Computed values

| crystal | symmetry | functional | remark | result |
|---|---|---|---|---|
| intermetallic MoNi2Zn | P4/mmm, No. 123 | LAK | - | theoretical band gap 0.0 eV |
| hafnium zirconium sulfide Hf3ZrS8 | P2/m, No. 10 | vdW-DF2 | doubtful: it includes the strain energy of another functional's geometry | energy relative to the R-3m order 0.020 meV/atom |
| intermetallic FeIrPt6 | I4/mmm, No. 139 | r²SCAN | - | volume 15 Å³/atom |
| HfZr4C4O | I4/mmm, No. 139 | LDA | doubtful: it includes the strain energy of another functional's geometry | formation energy -1.4 eV/atom |
| PdO2F2 | P-1, No. 2 | rev-vdW-DF2 | doubtful | hole mass (harmonic mean over directions) 3.556 m_e |
| HgMgSeTe | R3m | vdW-DF-cx | without LO-TO splitting | highest zone-center phonon frequency 289 cm-1 |
| PbTaNO2 | P4/mmm, No. 123 | SCAN | doubtful | mean electron effective mass 0.48 m_e |
| IrNiSi | P4/nmm | GGA-PBEsol | - | density of states within about 0.2 eV of the Fermi level 0.782 states/eV per atom; shear modulus (Hill average) 75.65 GPa; Young's modulus (Hill average) 207.1 GPa; elastic constant C11 319.6 GPa; elastic constant C12 235.1 GPa; elastic constant C13 211.4 GPa |